{"compound": "GeLiNbO5", "space_group": "P2_1/c", "method": "r2SCAN+rVV10", "bulk modulus [GPa]": 100}
{"compound": "ZnAlP2N5", "space_group": "Cm", "method": "DFT-r2SCAN", "bulk modulus [GPa]": 161}
{"compound": "AgAl2LiTe4", "space_group": "Pc", "method": "DFT-r2SCAN", "bulk modulus [GPa]": 37}
{"compound": "CsP2ScSe6", "space_group": "P312", "method": "r2SCAN+rVV10", "bulk modulus [GPa]": 21}
{"compound": "BiLuO2", "space_group": "R-3m", "method": "DFT-r2SCAN", "bulk modulus [GPa]": 121}
{"compound": "Al2CTe", "space_group": "Pna2_1", "method": "DFT-r2SCAN", "bulk modulus [GPa]": 95}
{"compound": "AsIn3Se4Zn", "space_group": "R3m", "method": "r2SCAN+rVV10", "bulk modulus [GPa]": 30}
{"compound": "O7Pt3Zn", "space_group": "Pmn2_1", "method": "DFT-r2SCAN", "bulk modulus [GPa]": 117}
{"compound": "Be2Cu3Y", "space_group": "P6/mmm", "method": "DFT-r2SCAN", "bulk modulus [GPa]": 118}
{"compound": "ScCm7Mo6O30", "space_group": "R-3", "method": "r2SCAN+U", "bulk modulus [GPa]": 99}
{"compound": "AgCsIn2Te4", "space_group": "C2/c", "method": "DFT-r2SCAN", "bulk modulus [GPa]": 23}
{"compound": "Os5ScZr4", "space_group": "P4/m", "method": "DFT-r2SCAN", "bulk modulus [GPa]": 211}
{"compound": "RuBe2Si", "space_group": "P4/mmm", "method": "DFT-PBEsol", "bulk modulus [GPa]": 184}
{"compound": "Ba2BiCdO6", "space_group": "Fm-3m", "method": "DFT-r2SCAN", "bulk modulus [GPa]": 111}
{"compound": "Ag6Cu2Si2Zn3", "space_group": "P-43m", "method": "DFT-r2SCAN", "bulk modulus [GPa]": 110}
{"compound": "B4WY", "space_group": "P6/mmm", "method": "DFT-r2SCAN", "bulk modulus [GPa]": 242}
{"compound": "D03 LaMg3", "method": "DFT-r2SCAN", "bulk modulus [GPa]": 39}
{"compound": "CaWN2", "space_group": "R3m", "method": "DFT-r2SCAN", "bulk modulus [GPa]": 244}
{"compound": "Ag3Ba6Te14Tl", "space_group": "P6_3/mcm", "method": "r2SCAN+rVV10", "bulk modulus [GPa]": 37}
{"compound": "Cs2PdSn2Te9Tl2", "space_group": "P4/mbm", "method": "r2SCAN+rVV10", "bulk modulus [GPa]": 23}
{"compound": "AsPt7S13", "space_group": "P2/m", "method": "DFT-r2SCAN", "bulk modulus [GPa]": 48}
{"compound": "Au6Ge3P12Si6Sn", "space_group": "R3m", "method": "DFT-r2SCAN", "bulk modulus [GPa]": 93}
{"compound": "ScOs4B4", "space_group": "I41/acd", "method": "DFT-PBEsol", "bulk modulus [GPa]": 298}
{"compound": "Pt2SeTe", "space_group": "R3m", "method": "DFT-r2SCAN", "bulk modulus [GPa]": 56}
{"compound": "Cs3K7Zn4Sn4Te17", "space_group": "R3m", "method": "r2SCAN+rVV10", "bulk modulus [GPa]": 18}
{"compound": "I4Te3Zn2", "space_group": "P-3m1", "method": "r2SCAN+D4", "bulk modulus [GPa]": 20}
{"compound": "Ag2GeSe2Te", "space_group": "Cmc2_1", "method": "DFT-r2SCAN", "bulk modulus [GPa]": 47}
{"compound": "CdGe7P2", "space_group": "I-4m2", "method": "r2SCAN+rVV10", "bulk modulus [GPa]": 73}
{"compound": "AsBr2N4Zr4", "space_group": "R-3m", "method": "r2SCAN+rVV10", "bulk modulus [GPa]": 75}
{"compound": "BeGaNi2", "space_group": "Fm-3m", "method": "DFT-r2SCAN", "bulk modulus [GPa]": 188}
{"compound": "Mo2Ti", "space_group": "P-3m1", "method": "r2SCAN+rVV10", "bulk modulus [GPa]": 213}
{"compound": "NaAgIn2Se4", "space_group": "P2/c", "method": "r2SCAN+rVV10", "bulk modulus [GPa]": 58}